DFT results

At the vdW-DF3-opt1 level, the Ag₂LaY₃(110) surface (space group P4/mmm) (10.1 Å thin film) (remark: doubtful: it includes the strain energy of another functional's geometry) shows a surface energy of 1.05 J/m2.

According to BEEF-vdW, the NbTa₆(100) surface (space group C2/m) (10.3 Å thin film) (remark: doubtful: it includes the strain energy of another functional's geometry) has a surface energy of 2.73 J/m2.